{"compound": "HfSiC2", "space_group": "P3m1", "method": "rSCAN", "reciprocal of the direction-averaged inverse hole effective mass [m₀]": 1.073}
{"compound": "Li2TaNbO6", "space_group": "R3", "system": "under biaxial strain of +0.8% in the (0001) plane", "method": "DFT-PBEsol", "reciprocal of the direction-averaged inverse hole effective mass [m₀]": 2.117, "ΔE vs. the undeformed cell [meV atom⁻¹]": 0.690, "avg. in-plane stress (+ = tension) [GPa]": 1.777}
{"compound": "La2SiGeO7", "space_group": "Cm", "method": "DFT (r2SCAN)", "remark": "doubtful", "reciprocal of the direction-averaged inverse hole effective mass [m₀]": 1.665}
{"compound": "MgZnO2", "space_group": "P3m1", "method": "DFT-PBE", "reciprocal of the direction-averaged inverse hole effective mass [m₀]": 0.977}